Calculated properties

* Zn$_3$Mo$_2$Ge in P4$_1$32: DFT (r2SCAN) total magnetic moment per atom 0.0 Bohr magnetons per atom
* Pd2RhSbTe2 in Pnma: DFT-PBEsol total magnetic moment per atom 0.0 Bohr magnetons per atom
* Ru$_2$LaB$_2$ in Fddd: r2SCAN+rVV10 total magnetic moment per atom 0.0 Bohr magnetons per atom
* GaHgO$_2$ in P2/m: r2SCANh total magnetic moment per atom 0.0 Bohr magnetons per atom
* Cu$_3$La$_3$Sb$_4$ in I$\bar{4}$3d: r2SCAN+rVV10 total magnetic moment per atom 0.0 Bohr magnetons per atom
* palladium monoselenide in P4$_2$/m: r2SCAN+rVV10 total magnetic moment per atom 0.0 Bohr magnetons per atom
* BeSi$_2$B$_2$ in P6$_3$mc: DFT (r2SCAN) total magnetic moment per atom 0.0 Bohr magnetons per atom
* Mg$_2$LaCa$_4$LiS$_8$ in C2/m: DFT (r2SCAN) total magnetic moment per atom 0.0 Bohr magnetons per atom